Sc4Se3Te3 (C2/m) by HSE06+D3 → atomic volume 27.3 Å³ per atom
CaYSeS (R3m), neutral native Y interstitial, periodic cell with 28 atoms by optB88-vdW → mean density of states in a window of roughly ±0.4 eV centred on E_F 0.362 states/eV per atom